Computed values

With r2SCAN meta-GGA, we obtain for YCu2Ga2 in P4/nmm a V/N of 16.8 A^3/atom.
With HSE06 hybrid DFT, we obtain for BaLaGaO4 in P212121 a computed minimum direct band gap of 5.70 eV, a computed E_g (with SOC) of 5.68 eV, a crystal density of 6.35 g/cm³ and an energy relative to competing phases of -1 meV atom⁻¹.